Formula & System & Theory & Remark & Result \\
\hline
Sc adatom on free-standing O-doped 1H-MoSe2 monolayer (one upper-face Se replaced by O) & at its deepest site & r2SCAN+rVV10 & - & height relative to the layer mid-plane (negative below) 2.16 Å; Bader effective charge of Sc, positive for electron loss 1.63 e; Hirshfeld spin moment of Sc 0.03 μ_B; total spin magnetic moment 1 μ_B; shortest scandium–oxygen distance 1.84 Å; shortest scandium–selenium distance 2.65 Å \\
one Re atom on suspended single-layer 1H-WS2 with a pair of neighbouring V_S in the upper face & where it lands from above & r2SCAN+rVV10 & this method missed its lab check & height relative to the layer mid-plane (negative below) 1.85 Å \\
one cesium atom on an unsupported InSe monolayer with one selenium vacancy on the upper side & at the transition state for passing through & r2SCAN+rVV10 & - & height relative to the layer mid-plane (negative below) -2.90 Å; Bader effective charge of Cs, positive for electron loss 0.76 e; Hirshfeld spin moment of Cs 0.04 μ_B; total spin magnetic moment 1 μ_B; shortest cesium–selenium distance 3.16 Å; energy cost of deforming the sheet 4.39 eV \\
single Zn atom on freestanding 1T-TiS2 monolayer with one S vacancy in the top S layer & at the transition state for passing through & r2SCAN+rVV10 & - & height relative to the layer mid-plane (negative below) -0.16 Å; Bader effective charge of Zn, positive for electron loss 0.36 e; shortest zinc–sulfur distance 2.29 Å; shortest zinc–titanium distance 2.49 Å; energy cost of deforming the sheet 1.04 eV \\
lone zinc adatom on suspended monolayer 1H-WSe2 with one W and three of its coordinating Se atoms missing, cut from the upper surface & where it lands from above & r2SCAN+rVV10 & this method missed its lab check & height relative to the layer mid-plane (negative below) 0.25 Å \\